- gaseous Mo(cyclo[NSiH2NHSiH2])(N(CH3)2)3: r²SCAN-D4//ωB97X-D3(BJ) triplet energy relative to the singlet state 23.5 kJ/mol
- gaseous RhClI2: PW6B95-D3(BJ)//ωB97X-D3(BJ) (remark: a ground state's spin is unsure) triplet energy relative to the singlet state 6.0 kJ/mol
- gaseous RuHCl2I(CO)2: PBE0-D3(BJ)//ωB97X-D3(BJ) triplet energy relative to the singlet state 28.5 kJ/mol
- gaseous Ni(NH2NH)(EtCp): ωB97M-V//ωB97X-D3(BJ) triplet energy relative to the singlet state 18.4 kJ/mol